Simulation summary

According to r2SCAN-L, a neutral tin antisite on the gold site in tetragonal SrAu<sub>2</sub>ZnSn [I-4m2, No. 119] (cell size N<sub>atoms</sub> = 25) has a density of states within about 0.4 eV of the Fermi level of 0.414 states/eV per atom. According to r²SCAN, a gallium atom occupying a molybdenum lattice site in trigonal TaMoSi<sub>2</sub>C<sub>4</sub> [P3m1, No. 156] (1 of 4 replaced) has a density of states within about 0.4 eV of the Fermi level of 0.341 states/eV per atom. At the HSE06+D3(BJ) level, a neutral molybdenum vacancy defect (next to 2 S and 4 Se) in monoclinic Mo<sub>3</sub>VS<sub>6</sub>Se<sub>2</sub> [Cm, No. 8] (cell size N<sub>atoms</sub> = 24) (remark: doubtful: the cell, or its vacuum, may be too small for this result) shows a density of states within about 0.4 eV of the Fermi level of 0.256 states/eV per atom. At the PBEsol level, a neutral silver vacancy defect (site 4 of 5) in tetragonal Ag<sub>12</sub>InSn<sub>3</sub> [P4/mmm, No. 123] (cell size N<sub>atoms</sub> = 32) shows a density of states within about 0.4 eV of the Fermi level of 0.329 states/eV per atom. At the r²SCAN level, B substituting for C (site 2 of 7) in TiHf5NbC7 [Cm] (1 in 21) shows a density of states within about 0.4 eV of the Fermi level of 0.174 states/eV per atom. According to PBEsol, tetragonal Ag<sub>2</sub>ZnAsSe<sub>4</sub> [I-4, No. 82] has a density of states within about 0.4 eV of the Fermi level of 0.319 states/eV per atom. At the HSE06+D3(BJ) level, a tin atom occupying a bismuth lattice site (site 2 of 2) in rhombohedral Bi<sub>3</sub>Se<sub>4</sub> [R-3m, No. 166] (1 of 12 replaced) shows a density of states within about 0.4 eV of the Fermi level of 0.285 states/eV per atom. According to HSE06, a neutral Ir vacancy in IrNiCu2Al4 [Cmm2] (32-atom cell) has a density of states within about 0.4 eV of the Fermi level of 0.240 states/eV per atom. According to r²SCAN, Ag substituting for Ni in L10 NiPt [P4/mmm] (12.5% Ag) has a density of states within about 0.4 eV of the Fermi level of 0.952 states/eV per atom, a spin polarisation near the Fermi level of -58.21 %, a net spin moment of the cell of 9.429 μB and a largest spin moment on one atom of 1.019 μB. According to r²SCAN, 1T-PdSe2 [P-3m1] has a density of states within about 0.4 eV of the Fermi level of 0.372 states/eV per atom. According to GAM, trigonal Fe<sub>5</sub>Sn [P-3m1, No. 164] has a density of states within about 0.4 eV of the Fermi level of 0.634 states/eV per atom, a spin polarisation near the Fermi level of -44.92 % and a largest spin moment on one atom of 2.686 μB. According to r²SCAN, a chlorine atom occupying an oxygen lattice site (4-fold site) in orthorhombic CaCu<sub>2</sub>O<sub>3</sub> [Pmmn, No. 59] (1 of 24 replaced) has a density of states within about 0.4 eV of the Fermi level of 0.261 states/eV per atom.